DFT results

| compound | space group | system | theory | remark | highest zone-center phonon [cm-1] |
|---|---|---|---|---|---|
| MgFePt2 | P4/mmm | +0.5% biaxial strain in the (001) plane | HSE06 | without LO-TO splitting | 300 |